Simulation summary

vdW-DF-cx predicts that SrMg<sub>8</sub>Zn<sub>4</sub> in I4/mmm, tetragonal has an average DOS within approximately ±0.4 eV of the Fermi level of 0.394 states/eV per atom.

GGA-PBEsol predicts that scandium replacing zirconium (site 1 of 2) in a sheet of Zr<sub>4</sub>SnSe<sub>10</sub> (with 25% scandium) has an average DOS within approximately ±0.4 eV of the Fermi level of 0.271 states/eV per atom.

GGA-PBEsol predicts that lead replacing gallium in BaAgGaGe<sub>2</sub> in I-4m2, tetragonal (1-in-5 replacement) has an average DOS within approximately ±0.4 eV of the Fermi level of 0.340 states/eV per atom.

r2SCAN+SOC gives Sn substituting for Sb in Ti4AuSbN2 in P-6m2 (1 in 4) an average DOS within approximately ±0.4 eV of the Fermi level of 0.660 states/eV per atom.

r²SCAN gives CsCl-type ScRu an average DOS within approximately ±0.4 eV of the Fermi level of 0.863 states/eV per atom.

r²SCAN gives titanium replacing vanadium in V<sub>4</sub>W<sub>5</sub> in I4/mmm, tetragonal (with 8.33% titanium) (remark: doubtful) an average DOS within approximately ±0.4 eV of the Fermi level of 0.850 states/eV per atom.

r²SCAN gives scandium replacing tantalum (next to 3 Au, 1 Ta and 12 V) in Ta<sub>3</sub>V<sub>8</sub>Au in P3m1, trigonal (with 16.7% scandium) an average DOS within approximately ±0.4 eV of the Fermi level of 0.958 states/eV per atom.

r²SCAN predicts that silicon replacing germanium (next to 3 Ir) in Mg<sub>4</sub>IrRhGe<sub>2</sub> in P-6m2, hexagonal (1-in-8 replacement) (remark: doubtful) has an average DOS within approximately ±0.4 eV of the Fermi level of 0.250 states/eV per atom.

HSE predicts that ordered Mo<sub>0.5</sub>W<sub>0.5</sub>Pt<sub>2</sub> in Pmmn, orthorhombic has an average DOS within approximately ±0.4 eV of the Fermi level of 0.423 states/eV per atom.

HSE gives a neutral H interstitial in Fr3As in P63/mmc (24-atom cell) (remark: doubtful) an average DOS within approximately ±0.4 eV of the Fermi level of 0.843 states/eV per atom.

HSEsol gives gamma TiAl an average DOS within approximately ±0.4 eV of the Fermi level of 0.587 states/eV per atom.

GGA-PBEsol predicts that the neutral carbon interstitial in ZrCo<sub>3</sub>Si<sub>2</sub> in P6/mmm, hexagonal (36-atom host supercell) has an average DOS within approximately ±0.4 eV of the Fermi level of 0.636 states/eV per atom.